At the DFT (r2SCAN) level, GdTlK2I6 [P2_1/c, monoclinic] (remark: the magnetic order is undecided) shows a net magnetization of 0.7 μB/atom.

According to DFT (r2SCAN), Ni12Mn3Mo [Im-3m, cubic] has a net magnetization of 1.1 μB/atom.

At the DFT (r2SCAN) level, InRhEr [P-62m, hexagonal] (remark: 4f moments left out) shows a net magnetization of 0.0 μB/atom.

At the DFT (r2SCAN) level, Rh4Fe [I4/m, tetragonal] shows a net magnetization of 0.0 μB/atom.

According to DFT-PBEsol, perovskite-type Rh3LuB has a net magnetization of 0.0 μB/atom.

According to B3LYP, Zr8MgPb7O24 [P1, triclinic] has a net magnetization of 0.0 μB/atom.

At the r²SCANh level, Sr16Ge7RuO32 [P1, triclinic] shows a net magnetization of 0.0 μB/atom.

According to r²SCAN+D4, hexagonal GeSb2Te4 has a net magnetization of 0.0 μB/atom.

At the r²SCAN+rVV10 level, ZrMgCu2Se4 [I-42m, tetragonal] shows a net magnetization of 0.0 μB/atom.

At the DFT (r2SCAN) level, CoLaGe2 [Cmcm, orthorhombic] shows a net magnetization of 0.0 μB/atom.

At the DFT (r2SCAN) level, ReZrHf14O32 [P1, triclinic] (remark: the magnetic order is undecided) shows a net magnetization of 0.0 μB/atom.

At the DFT (r2SCAN) level, trigonal BaSi2 shows a net magnetization of 0.0 μB/atom.

At the DFT (r2SCAN) level, RuIr2Te6 [C2/m] shows a net magnetization of 0.0 μB/atom.

At the r²SCANh level, VAg24Sb7S32 [Cm, monoclinic] shows a net magnetization of 0.0 μB/atom.

At the DFT (r2SCAN) level, Ti3C2Bi [P6_3/mmc, hexagonal] shows a net magnetization of 0.0 μB/atom.

According to r²SCAN+rVV10, CdRu2Lu3 [P4/mmm, tetragonal] has a net magnetization of 0.0 μB/atom.

At the r²SCAN+rVV10 level, ScCuBaTe3 [Cmcm, orthorhombic] shows a net magnetization of 0.0 μB/atom.

At the r²SCAN+rVV10 level, CoLaB [P4/nmm, tetragonal] shows a net magnetization of 0.1 μB/atom.

According to r²SCAN+U+rVV10, V6Cu11O26 [P-1, triclinic] (remark: the magnetic order is undecided) has a net magnetization of 0.0 μB/atom.

According to DFT (r2SCAN), Ir7CoSr24O48 [P-1, triclinic] (remark: the magnetic order is undecided) has a net magnetization of 0.0 μB/atom.

According to r²SCANh, BeHgSe2 [I-42d, tetragonal] has a net magnetization of 0.0 μB/atom.

At the r²SCAN+rVV10 level, As2Te2S [C2/m] shows a net magnetization of 0.0 μB/atom.

According to r²SCAN+rVV10, Bi3Sc10Te3 [P-62m, hexagonal] has a net magnetization of 0.0 μB/atom.

At the DFT (r2SCAN) level, AlInO3 [C2/m, monoclinic] shows a net magnetization of 0.0 μB/atom.

According to DFT (r2SCAN), Hf2SmN3 [P-3m1, trigonal] (remark: 4f moments left out) has a net magnetization of 0.0 μB/atom.

According to r²SCANh, Al8Li8Rb16H47F [P1, triclinic] has a net magnetization of 0.0 μB/atom.

According to DFT (r2SCAN), Zr31AlN32 [Pm-3m, cubic] has a net magnetization of 0.0 μB/atom.

According to r²SCAN+rVV10, Dy4GeTe3 [Cmmm] (remark: 4f moments left out) has a net magnetization of 0.0 μB/atom.

At the r²SCAN+rVV10 level, Cu2CdGeTe2Se2 [C2] shows a net magnetization of 0.0 μB/atom.

According to vdW-DF3-opt2, PdNb2Te6 [C2/m, monoclinic] has a net magnetization of 0.0 μB/atom.

At the optB86b-vdW level, InBi3S6 [R3m, rhombohedral] shows a net magnetization of 0.0 μB/atom.

At the DFT (r2SCAN) level, Co3Pd4 [C2/m] shows a net magnetization of 1.1 μB/atom.